Simulation summary

LaAgIn5 [#123] by WC -> density of states N(E) averaged over approximately EF ± 0.4 eV 0.427 states/eV per atom
Zr4AgIn [#10] by LDA -> density of states N(E) averaged over approximately EF ± 0.4 eV 0.945 states/eV per atom
TiC [#71], on the lattice of TiB by GGA-PBEsol -> density of states N(E) averaged over approximately EF ± 0.4 eV 0.169 states/eV per atom
In2SiSTe2 [#42] by WC -> density of states N(E) averaged over approximately EF ± 0.4 eV 0.433 states/eV per atom
Ca2IrAgN [#123] by HSE -> density of states N(E) averaged over approximately EF ± 0.4 eV 0.341 states/eV per atom, maximum zone-centre vibrational frequency of the computational cell 879.6 1/cm
Co2NbSi2 [Fmmm] by r²SCAN -> density of states N(E) averaged over approximately EF ± 0.4 eV 0.496 states/eV per atom, maximum zone-centre vibrational frequency of the computational cell 559.3 1/cm
Pb5SnS5Te [#156], -3% biaxial strain in the (11-20) plane, other dimensions held by r²SCAN+rVV10 -> density of states N(E) averaged over approximately EF ± 0.4 eV 0.077 states/eV per atom
NbWVO9 [#156] by r²SCAN-L -> density of states N(E) averaged over approximately EF ± 0.4 eV 0.459 states/eV per atom, spin polarization P close to the Fermi level -49.87 %, largest local magnetic moment (spin contribution) 0.253 μB